DFT results

## W3MoS8, 2D sheet
optB86b-vdW results
remark: doubtful: it includes the strain energy of another functional's geometry
energy of mixing from WS2 and MoS2 as such sheets: -1.641 meV/atom

## WMoS4, 2D sheet
HSEsol results
remark: doubtful: it includes the strain energy of another functional's geometry
energy of mixing from WS2 and MoS2 as such sheets: -2.027 meV/atom

## WMo3S8, 2D sheet
revPBE results
remark: doubtful: it includes the strain energy of another functional's geometry
energy of mixing from WS2 and MoS2 as such sheets: -1.658 meV/atom